compound, case, method, mean separation of the defect's sodium atom from 4 neighbouring oxygen atoms [Å]
wurtzite zinc monoxide, "Na-on-Zn substitution complexed with a Cu-on-Zn substitution, defect charge 0, Cs point symmetry", PBEsol at r2SCAN's lattice, 2.201